Computed values

Within PET-OMat-S (machine-learned potential), MnNi3F8 (manganese nickel fluoride) in P2/m (-2.4% biaxial strain in the (001) plane, other dimensions held) is found to have an energy relative to the unstrained cell of 9.878 meV/atom and a mean in-plane stress, positive in tension of -5.366 GPa. Within GGA-PBEsol, BiS2 (bismuth sulfide) in C2/m (+1.6% uniaxial strain along [100]) is found to have an energy relative to the unstrained cell of 1.539 meV/atom and a uniaxial stress, positive in tension of 1.366 GPa. intermetallic Fe2Pt3Ni3 in P4mm (+2% biaxial strain in the (001) plane, other dimensions held) was studied in PET-OMat-S (machine-learned potential), where its energy relative to the unstrained cell equals 13.05 meV/atom and its mean in-plane stress, positive in tension equals 7.799 GPa. MgNiFe4O8 (magnesium nickel iron oxide) in R3m (+3.38% shear strain between [11-20] and [0001]) was studied in PET-OMat-S (machine-learned potential), where its energy relative to the unstrained cell equals 2.154 meV/atom and its shear stress equals 1.873 GPa. Within GGA-PBE, aragonite-type PbCO3 (+1% biaxial strain in the (001) plane) is found to have an energy relative to the unstrained cell of 0.361 meV/atom and a mean in-plane stress, positive in tension of 0.616 GPa. Within LDA, CuAu-I ordered In0.5Ga0.5As (+3% uniaxial strain along [110], other dimensions held) (remark: doubtful: it includes the strain energy of another functional's geometry) is found to have an energy relative to the unstrained cell of 14.46 meV/atom. Within r2SCAN+D3(BJ), ordered In0.75Ga0.25Se0.75S0.25 in P3m1 (+6.75% shear strain between [1-100] and [0001]) is found to have an energy relative to the unstrained cell of 2.567 meV/atom and a shear stress of 0.153 GPa. Within Stillinger-Weber (force field), Cd3ZnS4 in P3m1 (+1.2% biaxial strain in the (0001) plane) is found to have an energy relative to the unstrained cell of 3.063 meV/atom and a mean in-plane stress, positive in tension of 1.720 GPa. intermetallic TiNbMo2 in Imm2 (-0.8% uniaxial strain along [100]) was studied in PET-OMat-S (machine-learned potential), where its energy relative to the unstrained cell equals 0.733 meV/atom and its uniaxial stress, positive in tension equals -1.770 GPa. Within GGA-PBE, KIn2CP in P4mm (-2.25% biaxial strain in the (110) plane, other dimensions held) is found to have an energy relative to the unstrained cell of 7.323 meV/atom and a mean in-plane stress, positive in tension of -2.019 GPa. InAl2BP4 in P3m1 (+1.5% uniaxial strain along [0001], other dimensions held) was studied in GGA-PBEsol, where its energy relative to the unstrained cell equals 2.826 meV/atom and its uniaxial stress, positive in tension equals 3.152 GPa. ordered Sc2Se1.5Te1.5 in C2 (+2.4% shear strain between [010] and [001]) was studied in PET-OMAD-S (machine-learned potential), where its energy relative to the unstrained cell equals 0.990 meV/atom and its shear stress equals 0.566 GPa. rutile SnO2 (+3% biaxial strain in the (001) plane) was studied in PW91, where its energy relative to the unstrained cell equals 16.21 meV/atom and its mean in-plane stress, positive in tension equals 6.333 GPa. intermetallic VNiCu in Imm2 (+3% uniaxial strain along [001], other dimensions held) was studied in r²SCAN (remark: doubtful: it includes the strain energy of another functional's geometry), where its energy relative to the unstrained cell equals 7.015 meV/atom. Within PET-OMat-S (machine-learned potential), Nb2AlC MAX phase (+1.5% biaxial strain in the (0001) plane, other dimensions held) is found to have an energy relative to the unstrained cell of 6.988 meV/atom and a mean in-plane stress, positive in tension of 4.894 GPa. intermetallic Fe6CoPt in P4/mmm (-3% uniaxial strain along [110]) was studied in MACE-MPA-0 (machine-learned potential), where its energy relative to the unstrained cell equals 4.868 meV/atom and its uniaxial stress, positive in tension equals -4.318 GPa. ilmenite ZnSnO3 (+1% biaxial strain in the (0001) plane) was studied in PET-OMat-S (machine-learned potential), where its energy relative to the unstrained cell equals 2.243 meV/atom and its mean in-plane stress, positive in tension equals 3.104 GPa. Within PET-MAD-S 1.6 (machine-learned potential), B2AlP2As in P3m1 (+2.4% uniaxial strain along [0001]) is found to have an energy relative to the unstrained cell of 7.306 meV/atom and a uniaxial stress, positive in tension of 6.384 GPa. BaAlSiH in P3m1 (+0.5% biaxial strain in the (0001) plane) was studied in GGA-PBE, where its energy relative to the unstrained cell equals 0.413 meV/atom and its mean in-plane stress, positive in tension equals 0.678 GPa. TaNbN2 in P-6m2 (+3.6% uniaxial strain along [1-100]) was studied in MACE-MPA-0 (machine-learned potential), where its energy relative to the unstrained cell equals 22.96 meV/atom and its uniaxial stress, positive in tension equals 18.64 GPa. zinc-blende AlAs in F-43m (-0.75% biaxial strain in the (001) plane) was studied in PBE+D3(BJ), where its energy relative to the unstrained cell equals 0.883 meV/atom and its mean in-plane stress, positive in tension equals -0.834 GPa. Within GGA-PBEsol, ordered Sc0.5In0.5N in C2/m (+0.75% shear strain between [001] and [010]) is found to have an energy relative to the unstrained cell of 0.231 meV/atom and a shear stress of 0.859 GPa. Within SevenNet-0 (machine-learned potential), intermetallic AgPt3Au2 in C2 (+1.6% biaxial strain in the (001) plane) is found to have an energy relative to the unstrained cell of 4.664 meV/atom and a mean in-plane stress, positive in tension of 2.721 GPa. Within Stillinger-Weber (force field), ordered Cd0.25Zn0.75S0.75Se0.25 in P3m1 (+1.5% biaxial strain in the (0001) plane) is found to have an energy relative to the unstrained cell of 4.345 meV/atom and a mean in-plane stress, positive in tension of 2.116 GPa. ordered Sn0.5Ge0.25Si0.25O2 in C2 (+3% uniaxial strain along [100], other dimensions held) was studied in MACE-MPA-0 (machine-learned potential), where its energy relative to the unstrained cell equals 1.553 meV/atom and its uniaxial stress, positive in tension equals 0.932 GPa. ordered ZnS0.5Se0.5 in P3m1 (-3.6% biaxial strain in the (0001) plane, other dimensions held) was studied in Stillinger-Weber (force field), where its energy relative to the unstrained cell equals 39.10 meV/atom and its mean in-plane stress, positive in tension equals -9.817 GPa. intermetallic Cu2Al3 in P-3m1 (+0.8% biaxial strain in the (0001) plane) was studied in EAM (force field), where its energy relative to the unstrained cell equals 0.818 meV/atom and its mean in-plane stress, positive in tension equals 1.029 GPa. cubic Rb3Bi (+1.6% uniaxial strain along [110]) was studied in r²SCAN, where its energy relative to the unstrained cell equals 0.494 meV/atom and its uniaxial stress, positive in tension equals 0.221 GPa. ordered Ba0.5Sr0.5ZrO3 in P4/mmm (+1.8% shear strain between [100] and [001]) was studied in r²SCAN, where its energy relative to the unstrained cell equals 1.235 meV/atom and its shear stress equals 1.512 GPa. BiO2 (bismuth oxide) in P42/mnm (+1.2% uniaxial strain along [001]) was studied in PET-OMat-S (machine-learned potential), where its energy relative to the unstrained cell equals 1.066 meV/atom and its uniaxial stress, positive in tension equals 1.794 GPa. intermetallic Ag2InSn in P4/mmm (+3% biaxial strain in the (001) plane, other dimensions held) was studied in PET-MAD-S 1.6 (machine-learned potential), where its energy relative to the unstrained cell equals 14.92 meV/atom and its mean in-plane stress, positive in tension equals 3.508 GPa. ordered Ge0.25Si0.75 in P-4m2 (+3.6% biaxial strain in the (100) plane) was studied in GGA-PBE, where its energy relative to the unstrained cell equals 30.61 meV/atom and its mean in-plane stress, positive in tension equals 6.082 GPa.